Computed values

clean CoSi2(111) with the surface stacking sequence Si/Co/Si, surface Si atom (bonded to 3 Co, and to N of the adsorbate; 0.1 Å above the adsorbate-free surface's top heavy atom) beside reacted SiH2(NEt2)2 (split into C8H21N2Si (on Co and Si) and H (on Co)), coverage 0.91 × 10¹⁴ cm⁻²
functional: r²SCAN+rVV10
remark: other products may be lower
shortest bond length Si-Co: 2.26 Å
longest bond length Si-Co: 2.31 Å
bond length Si-N (to the adsorbate): 2.06 Å